Calculated properties

Within r2SCAN on r2SCAN+rVV10 geometries, a surface Co atom (bonded to H and 9 Co; level with the adsorbate-free surface's top heavy atom; one of 2 alike) beside reacted RuCp2 (split into C10H9Ru (on Co) and H (on Co)) on bare Co(0001) (coverage 1.19 per nm²) (remark: other products may be lower) is found to have an initial-state Bader charge of Co (no core hole) of 0.07 e, a Bader charge on core-ionised Co, counting the hole's positive charge of -0.06 e, a ground-state spin moment on the cobalt atom of 1.83 μB and a μ$_{spin}$(Co) with the core hole of 0.48 μB.